Simulation summary

r²SCAN+rVV10 gives the (210) surface plane of Ba<sub>4</sub>TiAs<sub>4</sub> (space group P-43n, no. 218) (As (out of Ba<sub>5</sub>As<sub>2</sub>) termination above Ba, As, Ba<sub>2</sub>As (out of Ba<sub>5</sub>As), Ti, 4 Ba (out of Ba<sub>5</sub>As) and As, from the bulk band edges) an electron affinity of 2.18 eV.